First-principles data

According to GGA-PBEsol, the band of the antisymmetric deformation of CH3 bonded to C (4 modes per cell) at the reacting site after the step O-H* + Ru(EtCp)(dmpd) → O-Ru(dmpd)* + EtCpH (dmpd = 2,4-dimethylpentadienyl) on hydroxylated α-cristobalite SiO$_{2}$(101) (single silanols, 4.9 OH/nm²) (1.6 nm² cell) (remark: such values missed their lab check in r2SCAN+rVV10; the product may have lower forms) has an intensity-weighted average harmonic wavenumber of 1406 cm⁻¹. According to PBEsol on HSE06 geometries, a Pd dopant on a Hf site (PdHf) in m-hafnia (charge +2, spin 1, about C1 symmetry, nucleus: Pd with 6 O at 1.94 to 2.10 Å, part of the defect, 2.0 Å from the atom with the most spin) (remark: transition-metal guests' couplings missed their lab check; the orbital term is left out, and may be large) has a ¹⁰⁵Pd axial hyperfine constant b (with A∥ = a + 2b) of 4.62 MHz.